First-principles data

Calculations on MnFr2I2Cl4 (#139) (-1% equibiaxial strain in (001)) with TASK yield a largest spin moment on one atom of 3.617 μB.